Calculated properties

Crystal, Symmetry, Case, Functional, Remark, Result, experiment
rhombohedral Ga2PSb, R3m, -, MACE-MPA-0 (machine-learned potential), without LO-TO splitting, highest zone-center phonon frequency 333 cm-1, -
hexagonal close-packed zirconium, -, -, LDA, without LO-TO splitting, highest zone-center phonon frequency 170 cm-1, -
tetragonal cesium barium vanadium oxide (Cs2BaV4O12), P4/mmm, -, PBEsol, -, mean electron effective mass 2.26 m_e, -
VMo3N4, P-3m1, -, PBE, -, volume 10 Å³/atom, -
InGaAl2SbAs3, Pm, at 3 GPa, PBEsol, -, lattice constant a 7.126 Å; lattice constant b 4.095 Å; lattice constant c 7.124 Å; density 4.953 g/cm³; mean distance to the nearest neighbour 2.487 Å; shortest distance from Al to its first shell of neighbours 2.454 Å, -
cubic Ta (elemental tantalum), Im-3m, shear strain of +3.38% between the [110] and [001] directions, AM05, -, theoretical band gap 0.0 eV, "unstrained Ta (Im-3m): band gap = 0 eV (a metal, no gap)"
orthorhombic SnSe2 (stannic selenide), Ibam, +0.5% [100] uniaxial strain, r2SCAN+D3(BJ), -, longest distance from Se to its first shell of neighbours 2.553 Å, -
monoclinic SnSi4C, Cm, -2.25% isotropic strain within the (010) plane, PBE, -, lattice constant a 10.08 Å; lattice constant b 3.768 Å; lattice constant c 12.24 Å; density 3.471 g/cm³; mean distance to the nearest neighbour 2.119 Å; shortest distance from Si to its first shell of neighbours 1.855 Å, -
trigonal gallium aluminum arsenide (GaAlAs2), P3m1, -2% isotropic strain within the (0001) plane, HSE06@PBE, -, theoretical smallest direct gap 1.641 eV, -
tetragonal intermetallic CoNiAl, I4mm, +3% [110] uniaxial strain, PBEsol, -, density of states within about 0.2 eV of the Fermi level 1.411 states/eV per atom; mean Fermi velocity 1.827 10⁵ m/s; spin polarisation near the Fermi level -65.07 %; largest spin moment on one atom 1.050 μB, -
monoclinic magnesium cadmium zinc sulfide (Mg3Cd3Zn2S8), C2/m, under 1.5 GPa pressure, vdW-DF-cx, doubtful, mean electron effective mass 0.27 m_e, -
ilmenite-type lithium metaniobate, -, -, HSE06@PBE, -, theoretical smallest direct gap 5.935 eV, "LiNbO3 (R3c): smallest direct gap = 4.0 eV (single crystal, 298 K, direct transition)"
tetragonal CSi3, P-4m2, -, GFN1-xTB (tight binding), -, density of states within about 0.2 eV of the Fermi level 0.102 states/eV per atom, -
monoclinic Ge3C, P21/m, -, PET-OMAD-S (machine-learned potential), -, volume 17 Å³/atom, -
trigonal iron nitride (Fe2N3), P-3m1, -, PBEsol, -, net magnetic moment 0.9 μB/atom, -
rhombohedral hafnium titanium carbide (HfTiC2), R-3m, -, PBE, -, formation energy -0.9 eV/atom, -
ZrS2 (zirconium disulphide), -, "atomically thin sheet, lattice parameters set to PtS2 values", PBE, -, mean distance to the nearest neighbour 2.549 Å; height between the outermost atoms 2.993 Å; mean distance from the Zr site to its 6 nearest neighbours 2.549 Å, -
hexagonal intermetallic CaZn5, P6/mmm, -, PBE, -, volume 18 Å³/atom, -
MgCr2O4, Fd-3m, -, PBEsol, not the ground state, shear modulus (Hill average) 72.66 GPa; Young's modulus (Hill average) 192.8 GPa; elastic constant C11 249.5 GPa; elastic constant C12 154.0 GPa; elastic constant C44 96.26 GPa; largest spin moment on one atom 2.404 μB, "ordered moment = 2.63 μB (for Cr, 4.2 K)"
monoclinic Zn4Cd4STe7, Cm, +1% isotropic strain within the (100) plane, PBE, -, lattice constant a 19.26 Å; lattice constant b 4.499 Å; lattice constant c 15.05 Å; density 5.358 g/cm³; mean distance to the nearest neighbour 2.665 Å; shortest distance from Zn to its first shell of neighbours 2.405 Å, -
orthorhombic MgSiAs2O8, Amm2, -1% [010] uniaxial strain, r2SCAN, -, mean electron effective mass 0.42 m_e, -
tetragonal zirconium cobalt arsenide (ZrCoAs), P42/mmc, -, PBE, -, density of states within about 0.4 eV of the Fermi level 0.729 states/eV per atom; energy relative to the F-43m order 439.6 meV/atom, -
hexagonal molybdenum rhenium sulfide (Mo3ReS8), P-6m2, +3% isotropic strain within the (0001) plane, PBE+D3(BJ), -, strain normal to the (0001) plane -1.117 %, -
hexagonal VGaO2Se2, P-6m2, lattice parameters set to InVO2Se2 values, PBE+D3(BJ), -, spin polarisation near the Fermi level -32.74 %; largest spin moment on one atom 0.438 μB, -